- thermal AB-cycle ALD of CoSi2 (A = CoCl2, B = Si3H8) on Co/Si-terminated CoSi2(110), doses: 10 Pa for 2 s then 100 Pa for 10 s, with 5 s purges: a mean-field microkinetic model on optB88-vdW//rev-vdW-DF2 (worse than guessing on published processes) (remark: this model missed its lab check; growth may be false or begin too cold, as the functionals may put it too far downhill; growth from the precursor alone may be false; some by-products' volatility is assumed; unlimited, CVD-like growth from an endless supply of gas, with solid CoCl2 favoured; the amount may depend on the film's assumed reach) net Co growth per cycle (200 °C) 52 atoms/nm², net Si growth per cycle (200 °C) 100 atoms/nm²
- ABC-type thermal ALD of CoSi (A = Co(acac)3, B = SiH4, C = H2) on the Co,Si-terminated CoSi(100) surface, doses: 10 Pa for 2 s then 100 Pa for 10 s then 100 Pa for 10 s, with 5 s purges, acac: acetylacetonate: a mean-field microkinetic model on r2SCAN+rVV10//rev-vdW-DF2 (worse than guessing on published processes) (remark: this model missed its lab check; the model has no sink for the precursor's carbon, so any that stays limits growth; the slab's lower magnetic state isn't used; no growth of CoSi; that may be false, as this functional puts deposition too far uphill) net Co growth per cycle (200 °C) 0.00 atoms/nm², net Si growth per cycle (200 °C) 0.00 atoms/nm²